First-principles data

cubic titania (space group Fm$\bar{3}$m, cubic)
functional: PBEsol+U
remark: doubtful: it includes the strain energy of another functional's geometry
energy relative to the anatase structure: 232.7 meV/atom

stishovite (SiO2) (space group P42/mnm)
functional: DFT-PBEsol
energy relative to the anatase structure: -65.95 meV/atom

cubic cerium(IV) oxide
functional: MACE-MPA-0 (machine-learned potential)
energy relative to the anatase structure: -150.2 meV/atom